Computed values

wurtzite ZnO, (Cu(Zn) + In(Zn)) complex, in its lowest form at each charge by HSE06 (remark: a doubtful electronic state; its two charges lie on unlike sites or axes; it may have changed its form; not checked against measurements) -> thermodynamic transition level ε(+1/0) relative to the valence band maximum under -2% biaxial strain in the (001) plane 2.340 eV